Formula  Method  Remark  Shortest distance to an Pd atom at the bottom of the step [Å]  q_B at the foot of the step [e]  Magnitude of the Hirshfeld-partitioned spin moment at the step foot [Bohr magnetons]
isolated Pt(ads) at step B (triangular microfacet) of Pd(111)  DFT-PBEsol  the adatom is metastable, as it's lower once it enters or rearranges the surface; the program warned about an electronic state  2.55  -0.17  0.00